[r2SCAN with HSE06 band edges] W3Ir on amorphous HfSiO4 (remark: a learned potential made the glass; doubtful): Schottky barrier to the valence band = 4.331 eV
[r2SCAN with HSE06 band edges] Hf on ZnTe(110) (remark: this method failed a lab check: a barrier's change between two contacts on one III–V crystal; this method failed a lab check: a barrier's change between two nitrides or other such compounds on Si or Ge): Schottky barrier to the conduction band = 0.72 eV, Schottky barrier to the valence band = 1.24 eV
[a dielectric-dependent hybrid+SOC] interface of La₀.₅Bi₀.₅YO₃ with BaZr₀.₂₅Sn₀.₇₅O₃, pseudomorphic on BaZr₀.₂₅Sn₀.₇₅O₃(001): barrier height for holes going from La₀.₅Bi₀.₅YO₃ to BaZr₀.₂₅Sn₀.₇₅O₃ = 1.625 eV, calculated bandgap of La₀.₅Bi₀.₅YO₃ = 4.043 eV, calculated bandgap of BaZr₀.₂₅Sn₀.₇₅O₃ = 4.646 eV
[r2SCAN with HSE06 band edges] Rh deposited on O-terminated diamond(111) (remark: this method failed its lab check): Schottky barrier to the conduction band = 3.85 eV, Schottky barrier to the valence band = 1.45 eV
[r2SCAN+rVV10] Pd(111)/TiAl(101) junction: work of separation per unit area = 5.44 J/m^2, minimum interfacial distance = 2.56 Å, work function difference (Pd minus TiAl) = 0.86 eV
[r2SCAN+rVV10] CdSnAs₂(100)/ZnTe(100) junction, fit 2: work of separation per unit interface area = 1.25 J/m^2, minimum distance across the interface = 2.42 Å, interface dipole energy = -0.22 eV
[hybrid DFT (HSE06)] Si-site Bi at the interface of TiSi₂(311) (C54 structure) with silicon (111), at a coverage of 1.3 × 10¹⁴ atoms cm⁻² (remark: an idealized interface; the same calculation in r2SCAN failed its lab check): ΔSBH for electrons (doped − undoped) = -0.12 eV
[r2SCAN+rVV10] Fm-3m Rh(111) on P21/m V2O5(001): minimum interfacial distance = 1.91 Å, interface dipole potential = -2.07 eV
[r2SCAN with HSE06 band edges] Pt3Al on amorphous HfO2 (remark: a learned potential made the glass; doubtful): Schottky barrier to the valence band = 3.108 eV
[HSE06+SOC] In0.9375Al0.0625As/In0.25Al0.75Sb on GaSb(001): barrier height for electrons going from In₀.₉₃₇₅Al₀.₀₆₂₅As to In₀.₂₅Al₀.₇₅Sb = 1.308 eV, barrier height for holes going from In₀.₉₃₇₅Al₀.₀₆₂₅As to In₀.₂₅Al₀.₇₅Sb = -0.405 eV, calculated bandgap of In₀.₉₃₇₅Al₀.₀₆₂₅As = 0.359 eV, calculated bandgap of In₀.₂₅Al₀.₇₅Sb = 1.262 eV
[r2SCAN with HSE06 band edges] Ni3B on SiGe(110) (remark: this method failed its lab check): Schottky barrier to the conduction band = 0.71 eV, Schottky barrier to the valence band = 0.32 eV
[r2SCAN+rVV10] Cu₃Sn(021)/SrSe(100) junction (remark: this method failed a lab check: work of separation): work of separation per unit area = 0.88 J/m^2
[r2SCAN+rVV10 with HSE06 band edges] HoS(100) deposited on cubic HfO₂(110) (remark: this method failed a lab check: a barrier's change between two metals on one substrate; 4f levels left out): Schottky barrier to the conduction band = 0.55 eV, Schottky barrier to the valence band = 4.88 eV
[r2SCAN+rVV10] TiAl(101)/Zr₃GeO₈(101) junction (remark: this method failed a lab check: work of separation): work of separation per unit area = 2.07 J/m^2
[r2SCAN+rVV10 with HSE06 band edges] TiS₃(001) grown on NiFe₂O₄(100) [spinel (110)]: barrier height for holes going from TiS₃ to NiFe₂O₄ = 0.55 eV, barrier height for electrons going from NiFe₂O₄ to TiS₃ = -0.88 eV
[r2SCAN+rVV10] HfC(100)/NaTmS₂(0001) junction: minimum interfacial distance = 2.50 Å, interface dipole potential = 1.31 eV